Computed values

When the 189Os nuclear gamma resonance (NGR) spectrum of monoclinic Pt2OsLa6Cl3 (C2/m, monoclinic) is calculated with r2SCAN+rVV10, the osmium isomer shift δ_IS (rel. to Ir-189 source) is -3.37 mm/s.

When C6H8Cl3NO (P21/c) is calculated with r2SCAN+rVV10, the effective mass of electrons is 3.40 m_e.